* C3Fe3Sc2V4 in C2/c: DFT (r2SCAN) largest spin magnetic moment in an atom-centered sphere 2.59 Bohr magnetons, energy difference E_non-AM − E_AM between the most stable non-altermagnetic and altermagnetic orders -287 meV per magnetic atom
* Co4Ti2Zr3 in C2/m: DFT (r2SCAN) largest spin magnetic moment in an atom-centered sphere 0.44 Bohr magnetons
* CoNiZnAl in P4mm: DFT (r2SCAN) largest spin magnetic moment in an atom-centered sphere 0.97 Bohr magnetons
* CoLi2O8W2 in P-1: r2SCAN+U largest spin magnetic moment in an atom-centered sphere 2.61 Bohr magnetons
* NbCo2Ir in Cmcm: DFT (r2SCAN) largest spin magnetic moment in an atom-centered sphere 1.38 Bohr magnetons, energy difference E_non-AM − E_AM between the most stable non-altermagnetic and altermagnetic orders -8.7 meV per magnetic atom
* FeO6SbTi in P-31c: r2SCAN+U largest spin magnetic moment in an atom-centered sphere 4.10 Bohr magnetons, avg. spin splitting (VBM − 1 eV to VBM) 0.033 eV, average spin splitting in the lowest 1 eV of unoccupied states 0.010 eV, energy difference E_non-AM − E_AM between the most stable non-altermagnetic and altermagnetic orders 4.5 meV per magnetic atom
* Sc5Co4Rh in P4/mmm: DFT (r2SCAN) largest spin magnetic moment in an atom-centered sphere 1.22 Bohr magnetons
* Al2GaV6 in P-1: DFT (r2SCAN) largest spin magnetic moment in an atom-centered sphere 0.81 Bohr magnetons